Relaxed structures from a DFT study of an N vacancy near the interface of Si3N4 on the polar faces of Al0.25Ga0.75N

They can include metastable forms and reference structures, such as a clean host or a free molecule. Learned potentials proposed many of the starting structures, and made any amorphous part.

A periodic cell (Al20Ga55H21N145Si50, charge -2, net moment 1 μB), relaxed in r2SCAN:
291
Lattice="11.4786 0 0 -0.4415 11.4701 0 -0.3003 -0.2072 23.7841" pbc="T T T"
H 7.358 10.317 0.026
N 10.212 1.189 0.499
N 0.076 6.633 0.518
N 9.192 4.408 0.675
N 7.007 1.98 0.775
N 3.847 2.709 0.831
N 0.767 3.521 0.834
N 6.12 5.02 0.764
N 2.155 8.927 0.787
N 10.58 9.665 0.849
N 4.324 11.086 0.772
N 1.647 0.423 0.949
N 3.154 5.78 0.857
N 8.352 7.373 0.942
N 5.276 8.041 0.901
N 7.499 10.421 1.019
Ga 8.76 2.49 1.27
Ga 1.859 7.055 1.295
Ga 6.563 0.278 1.428
Ga 3.37 0.894 1.449
Al 0.415 1.685 1.374
Ga 5.706 3.183 1.405
Ga 2.595 4.106 1.447
Ga 10.974 4.884 1.416
Al 4.791 6.264 1.435
Ga 10.198 7.835 1.406
Al 0.855 10.189 1.417
Al 9.28 10.96 1.359
Ga 7.865 5.574 1.456
Ga 3.926 9.33 1.486
Ga 7.021 8.627 1.553
N 1.871 7.151 3.231
N 0.371 1.767 3.29
N 8.8 2.513 3.274
N 10.986 4.865 3.317
N 0.874 10.079 3.324
N 9.258 10.916 3.27
N 6.549 0.209 3.374
N 3.499 0.959 3.392
N 5.67 3.32 3.36
N 2.584 4.068 3.394
N 7.842 5.546 3.372
N 4.86 6.327 3.353
N 10.175 7.789 3.351
N 3.936 9.341 3.406
N 6.977 8.61 3.455
Ga 1.685 0.445 3.932
Ga 7.01 2.016 3.948
Al 3.072 5.844 3.898
Ga 10.111 1.234 3.959
Ga 3.902 2.764 3.989
Ga 0.798 3.552 3.988
Ga 9.231 4.296 3.957
Al 6.109 5.056 3.976
Ga 8.379 7.337 4.005
Al 5.239 8.081 4.006
Al 2.168 8.861 3.955
Ga 10.574 9.592 3.987
Ga 7.475 10.43 3.987
Ga 4.362 11.152 4.035
Ga 0.177 6.594 4.154
N 3.03 5.843 5.83
N 1.669 0.465 5.907
N 10.094 1.203 5.914
N 6.967 1.954 5.919
N 3.869 2.755 5.934
N 9.215 4.286 5.905
N 6.095 5.035 5.864
N 8.268 7.363 5.926
N 5.175 8.138 5.887
N 2.172 8.878 5.865
N 10.528 9.539 5.936
N 7.416 10.46 5.939
N 0.72 3.619 5.953
N 4.363 11.136 5.992
Al 1.691 7.097 6.343
Al 6.54 0.213 6.541
Ga 8.753 2.485 6.512
Ga 5.65 3.26 6.534
Ga 2.541 4.071 6.516
Ga 7.86 5.565 6.505
Ga 4.778 6.327 6.513
Ga 6.962 8.648 6.509
Al 3.883 9.37 6.514
Ga 0.799 10.124 6.549
Ga 3.434 0.964 6.561
Ga 0.366 1.77 6.567
Al 10.878 4.925 6.572
Ga 10.13 7.61 6.641
Ga 9.228 10.861 6.552
N 1.672 7.086 8.291
N 6.515 0.216 8.448
N 3.894 9.328 8.412
N 3.407 1.006 8.534
N 0.406 1.699 8.547
N 8.735 2.508 8.465
N 5.61 3.289 8.501
N 2.595 4.009 8.487
N 10.975 4.77 8.475
N 7.798 5.561 8.453
N 4.803 6.323 8.48
N 6.91 8.636 8.462
N 0.828 10.199 8.536
N 9.193 10.934 8.509
N 10.043 7.969 8.614
Ga 9.169 4.317 9.04
Ga -0.095 6.621 8.996
Ga 8.273 7.372 9.046
Al 5.196 8.097 9.029
Ga 10.07 1.247 9.112
Ga 6.962 2.001 9.091
Al 3.88 2.763 9.099
Ga 0.827 3.514 9.142
Al 6.082 5.039 9.052
Ga 2.98 5.828 9.054
Ga 2.115 8.842 9.077
Ga 7.416 10.41 9.085
Ga 4.287 11.133 9.059
Al 1.704 0.455 9.172
Ga 10.534 9.72 9.217
N 6.101 5.007 10.948
N -0.031 6.644 10.947
N 5.188 8.094 10.92
N 3.886 2.77 11.007
N 9.165 4.317 10.97
N 2.938 5.849 11.02
N 8.303 7.376 10.96
N 4.243 11.05 11.01
N 1.684 0.465 11.12
N 10.053 1.304 11.066
N 7.02 1.981 11.072
N 2.157 8.801 11.066
N 7.42 10.412 11.053
N 0.804 3.495 11.154
N 10.547 9.775 11.251
Ga 10.948 4.873 11.511
Ga 4.754 6.279 11.544
Ga 6.453 0.162 11.584
Al 8.767 2.581 11.584
Ga 5.656 3.238 11.629
Ga 7.83 5.619 11.596
Ga 10.078 7.906 11.582
Ga 6.959 8.605 11.573
Al 3.901 9.267 11.597
Ga 3.477 0.978 11.698
Al 0.334 1.712 11.664
Al 1.645 7.073 11.666
Ga 2.583 4.066 11.774
Ga 9.118 11.032 11.769
Ga 0.927 10.118 11.867
H 0.202 1.517 13.243
H 3.873 1.176 13.315
N 6.072 -0.034 13.412
N 8.917 2.946 13.394
N 4.979 6.119 13.449
N 10.773 5.201 13.452
N 8.048 5.769 13.517
N 1.38 7.15 13.548
N 9.975 7.812 13.49
N 6.962 8.287 13.462
N 4.041 8.691 13.558
N 5.562 3.161 13.709
N 2.94 4.273 13.653
N 8.993 0.004 13.819
N 1.577 9.83 13.819
H 6.534 3.392 13.941
H -0.034 4.533 13.859
Si 9.129 4.566 13.937
H 4.245 9.63 13.941
Si 8.38 7.415 14.004
Si 5.472 7.621 14.042
Si -0.231 6.84 14.107
Si 4.546 4.657 14.197
H 0.426 2.651 14.282
Si 2.373 8.338 14.315
Si 5.515 1.317 14.39
H 9.294 10.975 14.359
Si 6.926 11.188 14.486
Si 8.796 1.722 14.569
N 0.539 3.381 15.001
N 7.204 1.386 15.12
Si 2.161 3.893 15.112
Si 0.888 10.599 15.105
N 1.509 0.803 15.368
N 10.661 10.639 15.524
N 9.19 4.32 15.607
N 3.358 2.727 15.699
N 8.455 7.859 15.714
N 4.624 0.437 15.768
N 10.069 1.833 15.765
N 5.676 7.65 15.756
N 6.569 10.175 15.79
N 4.699 4.83 15.933
N -0.392 6.792 15.864
Si 10.602 3.452 16.021
N 2.795 8.04 16.009
Si -0.122 0.804 16.119
Si 3.005 1.168 16.142
H 9.043 5.118 16.21
N 1.943 5.247 16.242
Si 7.023 8.588 16.292
Si 9.798 7.585 16.746
Si 4.36 7.923 16.75
Si 4.532 3.336 16.822
N 1.276 10.023 16.75
Si 5.25 10.859 16.776
H 6.4 2.041 16.892
Si 3.439 5.387 17.046
Si 0.491 5.749 16.998
Si -0.376 10.2 17.146
N 4.234 9.566 17.391
N 11.067 4.207 17.46
Si 2.498 9.16 17.45
N 5.689 2.354 17.561
H 6.812 6.045 17.686
N -0.158 0.317 17.844
N 2.578 1.351 17.787
N 10.294 8.916 17.79
N 9.396 6.434 17.94
N 4.05 6.693 17.948
N 6.848 0.117 18.025
N 3.493 3.997 18.042
N 7.078 8.765 18.006
H 2.014 0.62 18.194
N 0.604 6.743 18.434
H 8.741 2.138 18.482
Si 7.926 5.99 18.646
Si 7.369 10.359 18.732
Si 2.67 2.731 18.788
Si 10.057 3.884 18.899
Si 5.913 1.277 18.999
N 9.636 2.205 18.962
N 8.352 4.426 19.186
Si 10.567 6.51 19.224
N 2.103 8.843 19.185
Si 10.363 0.689 19.269
N 8.976 10.673 19.352
Si 10.107 9.297 19.496
Si 6.502 8.124 19.573
Si 4.274 6.272 19.672
N 4.979 -0.064 19.801
N 1.298 3.028 19.811
Si 1.603 7.261 19.79
N 10.928 4.973 19.922
N 3.816 2.3 19.969
N 5.425 4.9 20.005
N 2.565 5.854 20.121
N 7.498 6.858 20.098
N 4.894 7.92 20.12
N 6.401 2.476 20.215
N 9.897 7.77 20.167
N 6.642 9.752 20.172
Si 7.116 4.04 20.293
N 2.146 0.316 20.355
N -0.028 9.888 20.445
Si 1.719 10.061 20.432
Si 1.121 4.647 20.469
Si 3.777 0.74 20.647
Si 4.897 3.369 20.607
Si 4.783 9.738 20.657
Si 1.128 1.595 20.898
N 10.995 0.936 20.965
H -0.385 10.711 20.952
Si 8.697 7.365 21.327
N 0.706 7.358 21.398
H 0.167 8.224 21.366
N 3.141 9.878 21.523
Si 7.263 10.094 21.776
N 8.38 0.272 22.024
N 7.357 4.312 22.025
N 0.769 4.819 22.174
N 9.55 6.021 22.206
N 8.204 8.741 22.169
N 4.078 0.941 22.321
N 4.52 3.641 22.261
N 5.531 10.147 22.254
H 7.586 0.821 22.381
Si 9.841 1.226 22.404
N 1.678 2.295 22.38
N 10.117 3.019 22.378
H 5.486 6.126 22.386
Si -0.159 6.237 22.505
Si 8.967 4.391 22.693
Si 5.779 4.74 22.803
Si 4.058 10.832 22.815
Si 3.43 2.411 22.899
Si 0.373 3.338 22.9
H 1.935 8.759 23.552
H 10.212 9.42 23.61
H 8.02 7.327 23.715
H 5.011 7.897 23.665

A periodic cell (Al20Ga55H21N145Si50, charge -2, net moment 1 μB), relaxed in r2SCAN:
291
Lattice="11.4786 0 0 -0.4415 11.4701 0 -0.3003 -0.2072 23.7841" pbc="T T T"
H 7.342 10.295 0.022
N 10.218 1.186 0.473
N 0.074 6.627 0.517
N 9.182 4.402 0.663
N 7.007 1.974 0.766
N 3.85 2.707 0.833
N 0.773 3.514 0.824
N 6.118 5.019 0.764
N 2.156 8.919 0.789
N 10.584 9.657 0.843
N 4.324 11.082 0.772
N 1.651 0.417 0.931
N 3.151 5.781 0.852
N 8.357 7.369 0.943
N 5.279 8.037 0.906
N 7.499 10.415 1.01
Ga 8.755 2.495 1.258
Ga 1.853 7.05 1.315
Al 9.282 10.95 1.345
Ga 6.563 0.271 1.427
Al 0.424 1.679 1.367
Ga 5.709 3.181 1.406
Ga 10.971 4.87 1.397
Al 4.784 6.263 1.444
Ga 10.203 7.829 1.419
Al 0.861 10.184 1.414
Ga 3.37 0.89 1.45
Ga 2.599 4.108 1.452
Ga 7.864 5.574 1.458
Ga 3.926 9.324 1.49
Ga 7.025 8.62 1.562
N 1.853 7.145 3.245
N 0.374 1.756 3.278
N 8.8 2.502 3.252
N 10.971 4.826 3.274
N 0.878 10.08 3.317
N 9.256 10.918 3.252
N 6.549 0.205 3.369
N 3.501 0.959 3.389
N 5.674 3.32 3.358
N 2.585 4.069 3.395
N 7.841 5.545 3.37
N 4.851 6.326 3.361
N 10.178 7.788 3.355
N 3.937 9.338 3.407
N 6.982 8.605 3.46
Ga 1.688 0.44 3.937
Ga 7.011 2.012 3.943
Ga 9.229 4.289 3.947
Al 3.054 5.851 3.921
Ga 10.114 1.231 3.953
Ga 3.903 2.766 3.99
Ga 0.795 3.547 3.98
Al 6.107 5.061 3.981
Ga 8.393 7.335 4.018
Al 5.241 8.08 4.013
Al 2.163 8.854 3.965
Ga 10.578 9.596 3.983
Ga 7.479 10.428 3.984
Ga 4.362 11.149 4.036
Ga 0.148 6.541 4.201
N 2.998 5.871 5.848
N 1.68 0.469 5.905
N 10.092 1.218 5.905
N 6.967 1.955 5.911
N 3.876 2.768 5.934
N 0.734 3.586 5.942
N 9.201 4.27 5.892
N 6.098 5.05 5.866
N 8.321 7.372 5.936
N 5.191 8.143 5.892
N 2.199 8.909 5.867
N 10.526 9.603 5.92
N 7.418 10.465 5.935
N 4.372 11.148 5.99
Al 1.629 7.153 6.38
Al 6.545 0.217 6.538
Ga 8.75 2.489 6.511
Ga 5.657 3.271 6.53
Ga 2.537 4.084 6.513
Al 10.892 4.921 6.505
Ga 7.88 5.579 6.5
Ga 4.765 6.335 6.515
Ga 6.989 8.643 6.506
Al 3.899 9.38 6.516
Ga 0.808 10.126 6.545
Ga 9.227 10.883 6.547
Ga 3.44 0.973 6.558
Ga 0.372 1.763 6.562
Ga 10.246 7.651 6.641
N 1.702 7.097 8.329
N 6.524 0.223 8.447
N 10.985 4.777 8.44
N 7.809 5.567 8.449
N 3.906 9.339 8.415
N 3.415 1.012 8.531
N 0.411 1.702 8.544
N 8.741 2.514 8.463
N 5.619 3.293 8.497
N 2.602 4.014 8.485
N 4.815 6.327 8.482
N 6.919 8.642 8.461
N 0.836 10.207 8.537
N 9.197 10.945 8.507
N 10.048 7.984 8.632
Ga 9.187 4.327 9.024
Al 6.094 5.045 9.045
Ga -0.083 6.63 8.975
Ga 8.285 7.38 9.037
Al 5.205 8.101 9.026
Ga 10.076 1.255 9.108
Ga 6.97 2.007 9.088
Al 3.886 2.77 9.093
Ga 0.828 3.524 9.126
Ga 2.994 5.833 9.06
Ga 2.126 8.852 9.083
Ga 7.424 10.415 9.082
Ga 4.296 11.14 9.057
Al 1.711 0.461 9.168
Ga 10.541 9.73 9.214
N 6.109 5.008 10.946
N -0.025 6.646 10.94
N 5.194 8.097 10.921
N 3.892 2.774 11.004
N 9.175 4.32 10.96
N 2.949 5.851 11.028
N 8.305 7.379 10.958
N 4.25 11.056 11.009
N 1.69 0.47 11.114
N 10.059 1.309 11.064
N 7.026 1.985 11.07
N 0.81 3.5 11.147
N 2.163 8.812 11.074
N 7.425 10.418 11.054
N 10.553 9.783 11.255
Ga 10.956 4.879 11.502
Ga 4.763 6.281 11.543
Ga 6.459 0.168 11.581
Al 8.774 2.587 11.577
Ga 5.66 3.24 11.621
Ga 7.839 5.622 11.587
Ga 10.084 7.909 11.569
Ga 6.965 8.607 11.569
Al 3.908 9.272 11.595
Ga 3.48 0.983 11.696
Al 0.342 1.718 11.657
Al 1.65 7.077 11.66
Ga 2.588 4.071 11.77
Ga 9.125 11.037 11.761
Ga 0.931 10.125 11.866
H 0.212 1.518 13.238
H 3.834 1.167 13.303
N 6.078 -0.016 13.413
N 8.923 2.948 13.391
N 10.777 5.204 13.447
N 8.053 5.771 13.512
N 4.988 6.117 13.45
N 1.383 7.154 13.545
N 9.978 7.816 13.484
N 6.964 8.291 13.462
N 4.045 8.694 13.559
N 5.562 3.153 13.717
N 2.942 4.275 13.653
N 9 0.007 13.817
N 1.576 9.836 13.825
H 6.535 3.391 13.942
H -0.029 4.537 13.853
Si 9.134 4.569 13.931
H 4.248 9.632 13.944
Si 8.384 7.418 13.997
Si 5.476 7.622 14.04
Si -0.229 6.844 14.101
Si 4.546 4.659 14.199
H 0.429 2.651 14.281
Si 2.373 8.343 14.312
Si 5.542 1.329 14.402
H 9.3 10.977 14.357
Si 6.933 11.19 14.484
Si 8.806 1.725 14.567
N 0.54 3.383 14.999
N 7.217 1.389 15.128
Si 2.162 3.896 15.11
Si 0.886 10.603 15.111
N 1.508 0.806 15.376
N 10.659 10.645 15.535
N 9.193 4.323 15.602
N 3.356 2.732 15.702
N 8.457 7.863 15.711
N 4.632 0.448 15.765
N 10.072 1.836 15.77
N 5.678 7.653 15.755
N 6.573 10.178 15.788
N 4.699 4.832 15.936
N -0.392 6.795 15.862
Si 10.604 3.456 16.019
N 2.795 8.043 16.008
Si -0.12 0.808 16.131
Si 3.008 1.172 16.141
H 9.044 5.121 16.204
N 1.941 5.25 16.242
Si 7.025 8.59 16.288
Si 9.799 7.587 16.743
Si 4.361 7.926 16.747
Si 4.529 3.34 16.826
N 1.277 10.027 16.756
Si 5.253 10.862 16.773
H 6.402 2.049 16.898
Si 3.436 5.39 17.046
Si 0.491 5.753 16.995
Si -0.374 10.202 17.155
N 4.236 9.572 17.387
N 11.066 4.207 17.459
Si 2.499 9.161 17.45
N 5.687 2.358 17.565
H 6.81 6.047 17.684
N 2.585 1.349 17.789
N 10.293 8.917 17.793
N -0.156 0.319 17.86
N 9.395 6.436 17.937
N 4.048 6.696 17.948
N 6.849 0.12 18.026
N 3.487 3.999 18.045
N 7.078 8.767 18.004
H 2.025 0.615 18.196
N 0.602 6.745 18.433
H 8.741 2.135 18.503
Si 7.925 5.991 18.642
Si 7.366 10.359 18.731
Si 2.667 2.731 18.79
Si 10.057 3.885 18.898
Si 5.911 1.278 18.999
N 9.638 2.205 18.979
N 8.35 4.425 19.182
Si 10.565 6.511 19.221
N 2.103 8.843 19.186
Si 10.358 0.685 19.282
N 8.973 10.671 19.359
Si 10.105 9.294 19.497
Si 6.5 8.124 19.57
Si 4.271 6.273 19.67
N 4.975 -0.061 19.8
N 1.29 3.023 19.812
Si 1.601 7.261 19.79
N 10.925 4.974 19.921
N 3.808 2.303 19.975
N 5.421 4.9 20.003
N 2.562 5.853 20.118
N 7.497 6.859 20.095
N 4.892 7.92 20.119
N 6.398 2.477 20.215
N 9.896 7.769 20.167
N 6.638 9.753 20.169
Si 7.111 4.043 20.288
N 2.141 0.315 20.357
N -0.029 9.887 20.446
Si 1.718 10.06 20.432
Si 1.117 4.647 20.465
Si 3.773 0.741 20.648
Si 4.894 3.37 20.608
Si 4.78 9.739 20.655
Si 1.128 1.593 20.905
N 10.99 0.929 20.993
H -0.387 10.703 20.961
Si 8.695 7.366 21.325
N 0.704 7.36 21.399
H 0.165 8.225 21.365
N 3.139 9.879 21.523
Si 7.259 10.095 21.772
N 8.37 0.28 22.017
N 7.354 4.315 22.02
N 0.77 4.822 22.169
N 9.548 6.022 22.203
N 8.204 8.745 22.163
N 4.077 0.94 22.322
N 4.52 3.641 22.262
N 5.53 10.148 22.252
H 7.576 0.816 22.39
Si 9.816 1.246 22.396
N 1.681 2.297 22.38
N 10.117 3.026 22.37
H 5.484 6.127 22.385
Si -0.159 6.238 22.507
Si 8.963 4.395 22.688
Si 5.777 4.742 22.805
Si 4.056 10.831 22.817
Si 3.433 2.41 22.903
Si 0.38 3.344 22.896
H 1.938 8.74 23.553
H 10.215 9.399 23.605
H 8.026 7.323 23.717
H 5.015 7.889 23.67

A periodic cell (Al20Ga55H21N145Si50, charge -1), relaxed in r2SCAN:
291
Lattice="11.4786 0 0 -0.4415 11.4701 0 -0.3003 -0.2072 23.7841" pbc="T T T"
H 7.365 10.32 0.023
N 10.218 1.196 0.486
N 0.077 6.637 0.525
N 9.202 4.412 0.685
N 7.016 1.982 0.777
N 3.854 2.711 0.835
N 0.767 3.531 0.843
N 6.126 5.022 0.764
N 2.161 8.931 0.783
N 10.585 9.667 0.841
N 4.328 11.091 0.774
N 1.649 0.427 0.948
N 3.158 5.782 0.857
N 8.355 7.373 0.941
N 5.28 8.045 0.896
N 7.505 10.425 1.016
Ga 8.765 2.502 1.257
Ga 1.866 7.06 1.288
Al 9.287 10.959 1.349
Ga 6.566 0.278 1.423
Ga 3.375 0.896 1.446
Al 0.423 1.691 1.373
Ga 5.711 3.186 1.401
Ga 2.602 4.108 1.447
Ga 10.984 4.898 1.425
Al 4.796 6.268 1.43
Ga 10.199 7.84 1.401
Al 0.861 10.191 1.411
Ga 7.866 5.576 1.455
Ga 7.024 8.63 1.546
Ga 3.931 9.333 1.482
N 1.879 7.154 3.224
N 0.374 1.772 3.288
N 8.813 2.513 3.259
N 10.995 4.88 3.329
N 4.867 6.329 3.347
N 10.175 7.792 3.346
N 0.875 10.081 3.32
N 9.262 10.919 3.261
N 6.554 0.21 3.369
N 3.501 0.959 3.389
N 5.676 3.318 3.356
N 2.589 4.068 3.393
N 7.848 5.542 3.37
N 6.981 8.611 3.448
N 3.941 9.344 3.402
Ga 1.688 0.446 3.928
Ga 7.015 2.016 3.936
Al 3.082 5.844 3.889
Al 2.174 8.865 3.95
Ga 10.117 1.232 3.958
Ga 3.907 2.763 3.985
Ga 0.805 3.556 3.987
Ga 9.236 4.297 3.953
Al 6.112 5.056 3.972
Ga 8.377 7.337 3.998
Al 5.243 8.082 4.002
Ga 10.577 9.593 3.982
Ga 7.478 10.429 3.979
Ga 4.367 11.154 4.031
Ga 0.187 6.62 4.147
N 3.042 5.835 5.82
N 1.665 0.465 5.901
N 10.094 1.196 5.909
N 6.972 1.952 5.906
N 3.868 2.751 5.929
N 0.716 3.627 5.95
N 9.212 4.274 5.899
N 6.096 5.028 5.858
N 8.249 7.357 5.916
N 5.172 8.136 5.882
N 2.173 8.879 5.86
N 10.527 9.521 5.93
N 7.419 10.457 5.931
N 4.365 11.136 5.985
Al 1.719 7.092 6.332
Al 6.542 0.211 6.535
Ga 8.752 2.476 6.513
Ga 5.65 3.255 6.529
Ga 2.543 4.069 6.513
Ga 7.856 5.556 6.502
Ga 4.785 6.323 6.51
Ga 6.955 8.648 6.506
Al 3.884 9.37 6.511
Ga 0.797 10.12 6.543
Ga 3.433 0.96 6.557
Ga 0.364 1.771 6.563
Al 10.863 4.916 6.588
Ga 10.098 7.586 6.63
Ga 9.229 10.85 6.55
N 1.665 7.08 8.275
N 6.515 0.212 8.441
N 7.796 5.554 8.447
N 3.892 9.324 8.406
N 3.404 1 8.525
N 0.402 1.697 8.536
N 8.733 2.502 8.46
N 5.61 3.281 8.493
N 2.591 4.003 8.479
N 10.97 4.762 8.48
N 4.801 6.317 8.475
N 6.91 8.632 8.457
N 0.823 10.192 8.523
N 9.191 10.927 8.504
N 10.045 7.957 8.594
Ga 9.163 4.31 9.045
Ga 2.977 5.822 9.05
Ga -0.095 6.613 9
Ga 8.271 7.366 9.042
Al 5.193 8.092 9.026
Ga 10.068 1.241 9.109
Ga 6.959 1.995 9.091
Al 3.877 2.756 9.095
Ga 0.826 3.507 9.144
Al 6.078 5.032 9.051
Ga 2.112 8.838 9.07
Ga 7.412 10.407 9.085
Ga 4.285 11.128 9.059
Al 1.7 0.448 9.163
Ga 10.531 9.71 9.21
N 6.097 4.998 10.948
N -0.034 6.639 10.944
N 5.185 8.087 10.916
N 3.88 2.763 10.999
N 9.162 4.312 10.97
N 2.935 5.845 11.014
N 8.301 7.372 10.954
N 4.241 11.045 11.005
N 1.671 0.453 11.097
N 10.049 1.299 11.06
N 7.017 1.978 11.068
N 2.151 8.797 11.058
N 7.413 10.411 11.053
N 0.802 3.488 11.151
N 10.54 9.767 11.241
Ga 10.946 4.867 11.513
Ga 4.751 6.273 11.544
Ga 6.444 0.163 11.586
Al 8.764 2.576 11.585
Ga 5.646 3.226 11.624
Ga 7.826 5.615 11.597
Ga 10.074 7.9 11.584
Ga 6.955 8.599 11.57
Al 3.897 9.262 11.591
Ga 3.458 0.968 11.705
Al 0.333 1.702 11.659
Al 1.643 7.069 11.666
Ga 2.583 4.06 11.773
Ga 9.114 11.028 11.763
Ga 0.922 10.114 11.862
H 0.206 1.495 13.238
H 3.731 1.131 13.288
N 6.077 0.004 13.421
N 8.921 2.942 13.395
N 4.982 6.114 13.448
N 10.772 5.199 13.45
N 8.047 5.766 13.516
N 1.378 7.149 13.545
N 9.972 7.811 13.489
N 6.96 8.286 13.459
N 4.038 8.692 13.552
N 5.559 3.142 13.724
N 2.94 4.275 13.652
N 9.003 -0.002 13.813
N 1.564 9.83 13.816
H 6.534 3.39 13.935
H -0.034 4.532 13.861
Si 9.13 4.564 13.937
H 4.24 9.629 13.939
Si 8.378 7.414 14.004
Si 5.47 7.62 14.04
Si -0.233 6.84 14.107
Si 4.542 4.657 14.205
H 0.43 2.648 14.289
Si 2.367 8.34 14.313
Si 5.58 1.341 14.439
H 9.302 10.97 14.357
Si 6.937 11.183 14.485
Si 8.819 1.719 14.572
N 0.54 3.385 15
N 7.236 1.384 15.146
Si 2.161 3.897 15.113
Si 0.884 10.603 15.108
N 1.512 0.805 15.378
N 10.658 10.647 15.535
N 9.192 4.319 15.607
N 3.357 2.736 15.705
N 8.453 7.858 15.714
N 4.641 0.46 15.771
N 10.08 1.835 15.774
N 5.674 7.653 15.754
N 6.573 10.176 15.789
N 4.698 4.835 15.939
N -0.394 6.793 15.865
Si 10.606 3.456 16.025
N 2.794 8.044 16.006
Si -0.114 0.807 16.137
Si 3.01 1.176 16.143
H 9.038 5.116 16.211
N 1.94 5.252 16.242
Si 7.022 8.587 16.293
Si 9.796 7.585 16.747
Si 4.358 7.927 16.747
Si 4.529 3.344 16.833
N 1.274 10.023 16.751
Si 5.256 10.863 16.778
H 6.413 2.063 16.916
Si 3.433 5.393 17.049
Si 0.491 5.753 17
Si -0.376 10.199 17.154
N 4.233 9.574 17.386
N 11.069 4.208 17.465
Si 2.498 9.164 17.451
N 5.688 2.366 17.575
H 6.808 6.045 17.692
N 2.584 1.352 17.792
N 10.291 8.916 17.794
N -0.153 0.316 17.864
N 9.394 6.434 17.942
N 6.848 0.121 18.029
N 3.485 4.004 18.05
N 4.046 6.699 17.951
N 7.076 8.767 18.007
H 2.023 0.618 18.196
N 0.603 6.747 18.437
H 8.745 2.136 18.51
Si 7.925 5.99 18.649
Si 7.367 10.36 18.734
Si 2.666 2.733 18.794
Si 10.061 3.885 18.906
Si 5.912 1.279 19.006
N 9.642 2.205 18.985
N 8.354 4.426 19.191
Si 10.566 6.512 19.225
N 2.103 8.847 19.189
Si 10.36 0.684 19.286
N 8.974 10.672 19.364
Si 10.106 9.295 19.499
Si 6.5 8.124 19.574
Si 4.272 6.275 19.674
N 4.975 -0.061 19.805
N 1.292 3.025 19.823
Si 1.602 7.265 19.793
N 10.928 4.977 19.929
N 3.81 2.306 19.978
N 5.426 4.902 20.012
N 2.562 5.857 20.125
N 7.498 6.861 20.102
N 4.892 7.922 20.123
N 6.401 2.476 20.224
N 9.898 7.77 20.172
N 6.638 9.754 20.173
Si 7.117 4.04 20.297
N 2.14 0.32 20.366
N -0.029 9.889 20.45
Si 1.717 10.064 20.436
Si 1.121 4.651 20.471
Si 4.897 3.372 20.61
Si 3.773 0.744 20.65
Si 4.78 9.739 20.658
Si 1.127 1.597 20.916
N 10.989 0.932 21.003
H -0.389 10.702 20.968
Si 8.695 7.37 21.327
N 0.706 7.366 21.406
H 0.165 8.231 21.369
N 3.139 9.881 21.529
Si 7.261 10.095 21.774
N 8.373 0.281 22.026
N 7.362 4.314 22.032
N 0.772 4.828 22.179
N 9.55 6.028 22.214
N 8.206 8.747 22.172
N 4.077 0.945 22.326
N 4.522 3.645 22.267
N 5.532 10.15 22.257
H 7.575 0.821 22.384
Si 9.816 1.252 22.394
N 1.676 2.3 22.397
N 10.118 3.031 22.383
H 5.49 6.133 22.39
Si -0.159 6.244 22.506
Si 8.97 4.402 22.698
Si 5.782 4.745 22.802
Si 4.058 10.835 22.814
Si 3.434 2.415 22.903
Si 0.378 3.352 22.907
H 1.942 8.762 23.547
H 10.212 9.415 23.603
H 8.022 7.324 23.714
H 5.014 7.902 23.66
